Computed values

formula, symmetry, case, functional, result
ZnGa2GeN4, I-4, (121) surface, r²SCAN, surface energy γ 2.34 J/m²
Sc2NF2, P-3m1, -, r²SCAN, "smallest principal plasma frequency ħω_p 0.37 eV; principal plasma energy ratio ħω_p,mid/ħω_p,max 1; solar absorptivity of a planar surface 48 %; visible light transmittance of a film 200 nm thick 17 %; plasmonic quality factor −ε1/ε2 at 555 nm 0.00; optical reflectivity at a wavelength of 555 nm 18 %"